{"formula": "chlorinated rutile TiO2(110) (2.6 terminal Cl/nm², 2.6 bridging Cl/nm²)", "case": "etch step *TiCl2 + *O + HF(g) + H2O(g) → *TiCl2-F + *O-H + H2O(g), where F is shared with Ti (HF splitting its H-F bond over TiCl2 and O, with H2O as the proton's relay), starting coordination of one Ti at the site: 4 O at 1.83, 1.84, 1.96, 2.01 Å + 2 Cl at 2.47, 2.50 Å, A_cell = 1.15 nm²", "xc": "r²SCAN+rVV10", "remark": "includes the strain of a crowded layer; sensitive to the slab's thickness; the saddle covers only a later part of the step", "Ti-F separation at the saddle point (bond formed in the reaction) [Å]": 2.04, "O-H distance at the transition state (a bond that the reaction forms, shorter of two) [Å]": 0.98, "O-H distance at the transition state (a bond that the reaction forms, longer of two) [Å]": 1.43, "r(F-H) at the TS, bond broken [Å]": 1.98, "r(O-H) at the TS, bond broken [Å]": 1.10, "lower bound for the TS imaginary mode (magnitude) [cm-1]": 154}